compound; space group; case; theory; remark; formation energy [eV]
ordered Mg0.5Zn0.5Pd; No. 139; neutral interstitial N (N_i), 32-atom simulation cell, with respect to the elemental phases; r2SCAN+SOC; -; 1.79
MoTaW2; No. 225; neutral Ta vacancy defect (VTa), 32-atom simulation cell, with respect to the elemental phases; BEEF-vdW; doubtful: it includes the strain energy of another functional's geometry; 4.24